intermetallic Ba₄YZn₅ (space group P4/mmm, #123)
functional: r2SCAN meta-GGA
Bader partial charge averaged over Ba sites: 1.03 e
Bader partial charge averaged over Y sites: 1.46 e
Bader partial charge averaged over Zn sites: -1.11 e

LiAuBr₄ (lithium gold bromide) (space group P2₁/c, #14)
functional: r2SCAN+rVV10
Bader partial charge averaged over Li sites: 0.91 e
Bader partial charge averaged over Au sites: 0.53 e
Bader partial charge averaged over Br sites: -0.36 e

intermetallic CoRu₃ (space group Pmmn, #59)
functional: r2SCAN meta-GGA
Bader partial charge averaged over Co sites: 0.17 e
Bader partial charge averaged over Ru sites: -0.06 e

intermetallic PuZn₂ (space group Fd3̄m, #227)
functional: r2SCAN meta-GGA
Bader partial charge averaged over Pu sites: 0.89 e
Bader partial charge averaged over Zn sites: -0.45 e

Ba2Au15In2 (space group R-3m)
functional: r2SCAN meta-GGA
Bader partial charge averaged over Ba sites: 1.39 e
Bader partial charge averaged over Au sites: -0.26 e
Bader partial charge averaged over In sites: 0.55 e

Ir5CuGa6 (space group P2/m)
functional: r2SCAN meta-GGA
Bader partial charge averaged over Ir sites: -0.94 e
Bader partial charge averaged over Cu sites: 0.07 e
Bader partial charge averaged over Ga sites: 0.77 e

intermetallic NbPd₄Au₂ (space group P1, #1)
functional: r2SCAN meta-GGA
Bader partial charge averaged over Nb sites: 1.57 e
Bader partial charge averaged over Pd sites: -0.21 e
Bader partial charge averaged over Au sites: -0.36 e

C₁₃H₁₇NO₃S₃ (space group P1̄, #2)
functional: r2SCAN+rVV10
Bader partial charge averaged over C sites: 0.04 e
Bader partial charge averaged over H sites: 0.11 e
Bader partial charge averaged over O sites: -1.32 e
Bader partial charge averaged over N sites: -1.43 e
Bader partial charge averaged over S sites: 1.01 e

Ca₂B₈O₁₃(OH)₂ (space group P1̄, #2)
functional: r2SCAN meta-GGA
Bader partial charge averaged over Ca sites: 1.68 e
Bader partial charge averaged over H sites: 0.61 e
Bader partial charge averaged over B sites: 2.44 e
Bader partial charge averaged over O sites: -1.61 e

intermetallic La₂NiAg (space group P2₁/m, #11)
functional: r2SCAN meta-GGA
Bader partial charge averaged over La sites: 1.20 e
Bader partial charge averaged over Ni sites: -1.33 e
Bader partial charge averaged over Ag sites: -1.07 e

Ca13Nb3Si8O36 (space group P1)
functional: r2SCAN meta-GGA
Bader partial charge averaged over Ca sites: 1.63 e
Bader partial charge averaged over Nb sites: 2.74 e
Bader partial charge averaged over Si sites: 3.31 e
Bader partial charge averaged over O sites: -1.55 e

guanine (C₅H₅N₅O) (space group P2₁/c, #14)
functional: r2SCAN+rVV10
Bader partial charge averaged over C sites: 1.14 e
Bader partial charge averaged over H sites: 0.44 e
Bader partial charge averaged over O sites: -1.26 e
Bader partial charge averaged over N sites: -1.33 e

FrNiGaF₆ (francium nickel gallium fluoride) (space group Imma, #74)
functional: r2SCAN+U
Bader partial charge averaged over Fr sites: 0.96 e
Bader partial charge averaged over Ni sites: 1.52 e
Bader partial charge averaged over Ga sites: 2.21 e
Bader partial charge averaged over F sites: -0.78 e

BaAcBS₄ (space group P2₁/m, #11)
functional: r2SCAN meta-GGA
Bader partial charge averaged over Ba sites: 1.53 e
Bader partial charge averaged over Ac sites: 2.08 e
Bader partial charge averaged over B sites: 1.55 e
Bader partial charge averaged over S sites: -1.29 e

YRh3B2 (space group P6/mmm)
functional: r2SCAN meta-GGA
Bader partial charge averaged over Y sites: 1.75 e
Bader partial charge averaged over Rh sites: -0.51 e
Bader partial charge averaged over B sites: -0.10 e

CdTeO₄ (cadmium tellurate) (space group P2/c, #13)
functional: r2SCAN meta-GGA
Bader partial charge averaged over Cd sites: 1.43 e
Bader partial charge averaged over Te sites: 3.38 e
Bader partial charge averaged over O sites: -1.20 e